First-principles data

We ran r2SCAN on monoclinic Zr2SnPtS8 (C2/m, #12) and found that its electron effective mass is 0.44 m_e.
When cubic ordered Na2Se0.75S0.25 (Pm-3m, #221) is calculated with PBEsol, the electron effective mass is 0.24 m_e.